[r²SCAN] (102)-oriented NdMnGeH surface (#129), top layer MnH, then Ge: E_surf = 1.15 J/m^2
[r²SCAN] (10-11)-oriented Föppl-structure Li2O2 surface, top layer half a layer of Li, then Li and O: E_surf = 0.89 J/m^2
[r²SCAN] (100)-oriented intermetallic Ni3Al7 surface (#229), top layer half a layer of Al, then NiAl4: E_surf = 1.71 J/m^2
[r²SCAN+U+rVV10] (001)-oriented Co(OH)2 surface (#12), top layer H, then O: E_surf = 0.35 J/m^2